First-principles data

Crystal	Space group	Theory	Result
LaIrAs	No. 194	r2SCAN	average QTAIM atomic volume of La 20.9 Å^3; average QTAIM atomic volume of Ir 24.8 Å^3; average QTAIM atomic volume of As 20.9 Å^3
C12H8INO2	No. 43	r2SCAN+rVV10 shifted to the HSE06 gap	computed energy difference ΔE (absorption onset minus band gap) 0.15 eV; photon energy at which the direct absorption coefficient reaches 10 μm⁻¹ 2.71 eV; absorption coefficient at 589 nm from direct transitions 0.00 per μm; maximum theoretical PV efficiency for a 0.5-micrometer-thick absorber (direct absorption only) 7.5 %
RbBi2Br7	P-1	r2SCAN shifted to the HSE06 gap + SOC	refractive index extrapolated to infinite wavelength 2.20; high-frequency dielectric constant ε∞ 4.83; n(589 nm) 2.40; zero-frequency electronic birefringence Δn(0) 0.042; optical anisotropy Δn (589 nm) 0.056; V-number 6.1
ScZrZnIn	No. 47	r2SCAN	mean Bader effective charge QB of Sc 1.33 e; mean Bader effective charge QB of Zr 0.86 e; mean Bader effective charge QB of Zn -0.98 e; mean Bader effective charge QB of In -1.21 e
Sr2IrN	No. 123	r2SCAN+rVV10	electric field gradient Vzz at Sr -13.0 ×10²¹ V/m²; EFG asymmetry parameter η at the Sr site 0.65; unsigned quadrupole coupling constant (QCC) of Sr 95.8 MHz; Sr NQR frequency ν_NQR (highest line) 15.4 MHz; electric field gradient Vzz at N -3.94 ×10²¹ V/m²; EFG asymmetry parameter η at the N site 0.00
UZrSe4	C2/m	r2SCAN+rVV10	electric field gradient Vzz at Zr -2.77 ×10²¹ V/m²; EFG asymmetry parameter η at the Zr site 0.51; unsigned quadrupole coupling constant (QCC) of Zr 11.8 MHz; Zr NQR frequency ν_NQR (highest line) 3.38 MHz
ordered SnTe0.25S0.75	No. 6	r2SCAN+rVV10	incompressibility 31 GPa
ScV2Ga4	No. 139	r2SCAN	shear modulus 82.7 GPa; elastic modulus 198 GPa; Poisson's ratio 0.20; density 6.45 g cm⁻³; bulk modulus under hydrostatic loading 109 GPa; universal anisotropy index A^U 0.33
Sc2ZrP2	No. 127	r2SCAN	mean Bader effective charge QB of Sc 1.49 e; mean Bader effective charge QB of Zr 0.78 e; mean Bader effective charge QB of P -1.88 e
La8Co3Au2	No. 12	r2SCAN	La 5d partial density of states at the Fermi level per eV per La atom 1.05; La 4f partial density of states at the Fermi level per eV per La atom 0.094; Co 3d partial density of states at the Fermi level per eV per Co atom 0.28; Au 5d partial density of states at the Fermi level per eV per Au atom 0.050
MgZr(BO3)2	No. 148	r2SCAN	V/N 9.9 A^3/atom
Pd2Ag4Au3	C2/m	r2SCAN	mean imaginary part of the interband dielectric function from 800 to 2500 nm 21